Calculated properties

Formula & Symmetry & Case & Method & Remark & Result \\
\hline
4H-silicon carbide & - & substitutional palladium impurity at the silicon site, substitutional site 2b, coordination number 4 with C ligands, mean bond length at the site 1.89 Å & HSE06 & - & zero phonon line (electron capture at charge 0) 1.66 eV; relaxation energy (electron capture at charge 0) 0.29 eV; mean phonon energy (electron capture at charge 0) 84 meV; lower bound on the Huang Rhys factor (electron capture at charge 0) 3.4; classical barrier to nonradiative capture (electron capture at charge 0) 1.63 eV; emission peak if radiative (electron capture at charge 0) 1.37 eV \\
cubic C (carbon) & Fd-3m & substitutional tin dopant & DD-RSH-CAM & not converged with the cell's size & zero phonon line (electron capture at charge +1) 5.17 eV; relaxation energy (electron capture at charge +1) 0.18 eV; mean phonon energy (electron capture at charge +1) 149 meV; lower bound on the Huang Rhys factor (electron capture at charge +1) 1.2; classical barrier to nonradiative capture (electron capture at charge +1) 35.48 eV; emission peak if radiative (electron capture at charge +1) 4.99 eV \\
α-GeSe & Pnma & Al on Ge's site & DD-RSH-CAM & a charge may not be stable; this method missed its lab check on levels & zero phonon line (hole capture at charge -1) 0.68 eV; relaxation energy (hole capture at charge -1) 0.39 eV; mean phonon energy (hole capture at charge -1) 12 meV; lower bound on the Huang Rhys factor (hole capture at charge -1) 31.2; classical barrier to nonradiative capture (hole capture at charge -1) 0.05 eV \\
α-quartz silicon dioxide & - & substitutional vanadium impurity at the silicon site & HSE06 & this method missed its lab check on levels & zero phonon line (hole capture at charge -1) 4.87 eV; relaxation energy (hole capture at charge -1) 1.19 eV; mean phonon energy (hole capture at charge -1) 111 meV; lower bound on the Huang Rhys factor (hole capture at charge -1) 10.6; classical barrier to nonradiative capture (hole capture at charge -1) 2.86 eV; emission peak if radiative (hole capture at charge -1) 3.68 eV \\
orthorhombic HfO$_{2}$ (hafnium dioxide) & Pca2$_{1}$ & substitutional hydrogen impurity at the oxygen site, 4a site, nearest neighbours 4 Hf + 3 O, d$_{avg}$ = 2.33 Å & r2SCAN with HSE06 band edges & the carriers may be the host's own; this method missed its lab check on levels & zero phonon line (hole capture at charge -1) 4.80 eV; relaxation energy (hole capture at charge -1) 1.45 eV; emission width at 300 K (hole capture at charge -1) 0.72 eV \\
triclinic ordered Hf$_{0.5}$Zr$_{0.5}$O$_{2}$ & P-1 & zinc interstitial, alloy with an ordered atomic arrangement & r2SCAN with HSE06 band edges & a lower state may be missing & zero phonon line (hole capture at charge 0) 3.84 eV; relaxation energy (hole capture at charge 0) 1.08 eV; mean phonon energy (hole capture at charge 0) 63 meV; lower bound on the Huang Rhys factor (hole capture at charge 0) 17.2; classical barrier to nonradiative capture (hole capture at charge 0) 1.76 eV; emission width at 300 K (hole capture at charge 0) 0.67 eV \\
zinc-blende ZnSe & F-43m & W on Zn's site & DD-RSH-CAM & - & zero phonon line (electron capture at charge +2) 1.73 eV; relaxation energy (electron capture at charge +2) 0.40 eV; mean phonon energy (electron capture at charge +2) 22 meV; lower bound on the Huang Rhys factor (electron capture at charge +2) 18.0; classical barrier to nonradiative capture (electron capture at charge +2) 1.10 eV; emission peak if radiative (electron capture at charge +2) 1.33 eV \\
trigonal tellurium & P3$_{1}$21 & substitutional carbon dopant & DD-RSH-CAM & an unsure finite-size correction; a charge may not be stable; this method missed its lab check on levels & zero phonon line (hole capture at charge -2) 0.23 eV \\
2H-MoS2 & P63/mmc & Ti on Mo's site & r2SCAN+rVV10 with HSE06 band edges & this method missed its lab check on levels & zero phonon line (hole capture at charge -2) 0.88 eV; relaxation energy (hole capture at charge -2) 0.01 eV; emission width at 300 K (hole capture at charge -2) 0.06 eV \\
anatase TiO2 & I41/amd & interstitial N & r2SCAN with HSE06 band edges & a lower state may be missing & zero phonon line (hole capture at charge -1) 2.01 eV; relaxation energy (hole capture at charge -1) 1.11 eV; mean phonon energy (hole capture at charge -1) 56 meV; lower bound on the Huang Rhys factor (hole capture at charge -1) 19.7; classical barrier to nonradiative capture (hole capture at charge -1) 0.18 eV; emission width at 300 K (hole capture at charge -1) 0.66 eV \\
zinc-blende InP & F-43m & interstitial Ti & HSE06 & a lower state may be missing; this method missed its lab check on levels & zero phonon line (electron capture at charge +3) 1.01 eV; relaxation energy (electron capture at charge +3) 0.21 eV; mean phonon energy (electron capture at charge +3) 34 meV; lower bound on the Huang Rhys factor (electron capture at charge +3) 6.3; classical barrier to nonradiative capture (electron capture at charge +3) 0.75 eV; emission peak if radiative (electron capture at charge +3) 0.80 eV \\
monoclinic ordered In$_{0.125}$Al$_{0.875}$N & Cm & substitutional sodium impurity at the aluminum site, atomically ordered alloy, substitution at the 2a Wyckoff site, 4 neighbouring N atoms, average site–N distance 1.91 Å & DD-RSH-CAM & - & zero phonon line (electron capture at charge -1) 2.89 eV; relaxation energy (electron capture at charge -1) 0.65 eV; mean phonon energy (electron capture at charge -1) 73 meV; lower bound on the Huang Rhys factor (electron capture at charge -1) 9.0; classical barrier to nonradiative capture (electron capture at charge -1) 1.91 eV; emission peak if radiative (electron capture at charge -1) 2.24 eV \\
tetragonal barium titanium oxide & P4mm & substitutional lanthanum impurity at the titanium site & HSE06 & the perfect host is probably unstable at 0 K; not checked against measurements & zero phonon line (electron capture at charge 0) 3.02 eV; relaxation energy (electron capture at charge 0) 1.28 eV; mean phonon energy (electron capture at charge 0) 56 meV; lower bound on the Huang Rhys factor (electron capture at charge 0) 23.0; classical barrier to nonradiative capture (electron capture at charge 0) 0.59 eV; emission peak if radiative (electron capture at charge 0) 1.74 eV \\
beta-silicon nitride & - & aluminum interstitial & DD-RSH-CAM & a lower state may be missing; the guest may have taken a host atom's site; this method missed its lab check on levels & zero phonon line (hole capture at charge 0) 3.81 eV; relaxation energy (hole capture at charge 0) 1.09 eV; mean phonon energy (hole capture at charge 0) 54 meV; lower bound on the Huang Rhys factor (hole capture at charge 0) 20.4; classical barrier to nonradiative capture (hole capture at charge 0) 1.69 eV; emission peak if radiative (hole capture at charge 0) 2.72 eV \\
alpha-quartz GeO2 & P3121 & H on O's site & r2SCAN with HSE06 band edges & this method missed its lab check on levels & zero phonon line (hole capture at charge 0) 4.26 eV; relaxation energy (hole capture at charge 0) 1.76 eV; mean phonon energy (hole capture at charge 0) 47 meV; classical barrier to nonradiative capture (hole capture at charge 0) 0.88 eV; emission width at 300 K (hole capture at charge 0) 0.80 eV \\
2H-WS2 & P63/mmc & Bi on S's site & HSE06 & not checked against measurements & zero phonon line (electron capture at charge 0) 1.39 eV; relaxation energy (electron capture at charge 0) 0.09 eV; mean phonon energy (electron capture at charge 0) 23 meV; lower bound on the Huang Rhys factor (electron capture at charge 0) 3.8; classical barrier to nonradiative capture (electron capture at charge 0) 5.00 eV; emission peak if radiative (electron capture at charge 0) 1.30 eV \\
h-boron nitride & - & substitutional rhenium impurity at the boron site & HSE06 & - & zero phonon line (electron capture at charge +1) 3.24 eV; relaxation energy (electron capture at charge +1) 0.48 eV; mean phonon energy (electron capture at charge +1) 111 meV; classical barrier to nonradiative capture (electron capture at charge +1) 4.01 eV; emission peak if radiative (electron capture at charge +1) 2.77 eV; emission width at 300 K (electron capture at charge +1) 0.55 eV \\
sphalerite-type cadmium telluride & - & substitutional platinum impurity at the cadmium site & HSE06 & - & zero phonon line (hole capture at charge -1) 0.99 eV; relaxation energy (hole capture at charge -1) 0.23 eV; mean phonon energy (hole capture at charge -1) 11 meV; lower bound on the Huang Rhys factor (hole capture at charge -1) 20.1; classical barrier to nonradiative capture (hole capture at charge -1) 0.63 eV; emission peak if radiative (hole capture at charge -1) 0.76 eV \\
diamond cubic silicon & - & substitutional niobium dopant & HSE06 & - & zero phonon line (hole capture at charge -1) 0.68 eV \\
zinc-blende GaAs & F-43m & interstitial Ru & HSE06 & a lower state may be missing; this method missed its lab check on levels & zero phonon line (electron capture at charge +1) 0.78 eV; relaxation energy (electron capture at charge +1) 0.20 eV; mean phonon energy (electron capture at charge +1) 20 meV; lower bound on the Huang Rhys factor (electron capture at charge +1) 10.1; classical barrier to nonradiative capture (electron capture at charge +1) 0.41 eV; emission peak if radiative (electron capture at charge +1) 0.58 eV \\
HfSiO4 & I41/amd & Ru on Hf's site & HSE06 & - & zero phonon line (hole capture at charge -2) 4.56 eV; relaxation energy (hole capture at charge -2) 0.79 eV; mean phonon energy (hole capture at charge -2) 87 meV; lower bound on the Huang Rhys factor (hole capture at charge -2) 9.1; classical barrier to nonradiative capture (hole capture at charge -2) 4.50 eV; emission peak if radiative (hole capture at charge -2) 3.77 eV \\
ferroelectric orthorhombic zirconium oxide & - & substitutional chromium impurity at the zirconium site & r2SCAN with HSE06 band edges & this method missed its lab check on levels & zero phonon line (electron capture at charge 0) 3.42 eV; relaxation energy (electron capture at charge 0) 1.18 eV; mean phonon energy (electron capture at charge 0) 70 meV; lower bound on the Huang Rhys factor (electron capture at charge 0) 16.7; classical barrier to nonradiative capture (electron capture at charge 0) 1.07 eV; emission width at 300 K (electron capture at charge 0) 0.72 eV \\
cubic Sc2O3 & Ia-3 & interstitial Cl & r2SCAN with HSE06 band edges & a lower state may be missing & zero phonon line (electron capture at charge 0) 3.88 eV; relaxation energy (electron capture at charge 0) 1.46 eV; mean phonon energy (electron capture at charge 0) 55 meV; lower bound on the Huang Rhys factor (electron capture at charge 0) 26.4; classical barrier to nonradiative capture (electron capture at charge 0) 1.00 eV; emission width at 300 K (electron capture at charge 0) 0.75 eV \\
zincblende gallium(III) phosphide & F-43m & substitutional oxygen impurity at the phosphorus site & r2SCAN with HSE06 band edges & this method missed its lab check on levels & zero phonon line (hole capture at charge 0) 1.29 eV; relaxation energy (hole capture at charge 0) 0.31 eV; mean phonon energy (hole capture at charge 0) 20 meV; lower bound on the Huang Rhys factor (hole capture at charge 0) 15.4; classical barrier to nonradiative capture (hole capture at charge 0) 0.78 eV; emission width at 300 K (hole capture at charge 0) 0.30 eV \\